r²SCAN+rVV10 shifted to the HSE06 gap gives C14H16CuN2O6 (#14) a refractive index in the long-wavelength limit of 1.67, an optical dielectric constant of 2.77, a n(589 nm) of 1.69, a long-wavelength birefringence of 0.140, a 589 nm birefringence of 0.149 and a constringence of 43. r²SCAN shifted to the HSE06 gap predicts that AuPa(PO4)2 (C2/m) has a refractive index in the long-wavelength limit of 1.71, an optical dielectric constant of 2.93, a n(589 nm) of 1.75, a long-wavelength birefringence of 0.038, a 589 nm birefringence of 0.050 and a constringence of 20. r²SCAN+U+rVV10 shifted to the HSE06 gap predicts that KTlMnCl4 (#11) has a refractive index in the long-wavelength limit of 1.77, an optical dielectric constant of 3.14, a n(589 nm) of 1.81, a long-wavelength birefringence of 0.042, a 589 nm birefringence of 0.047 and a constringence of 30. r²SCAN shifted to the HSE06 gap gives CdZnO2 (#122) a refractive index in the long-wavelength limit of 2.19, an optical dielectric constant of 4.79, a n(589 nm) of 2.22, a long-wavelength birefringence of 0.004, a 589 nm birefringence of 0.052 and a direct optical absorption onset E_onset at 1 μm⁻¹ of 1.47 eV.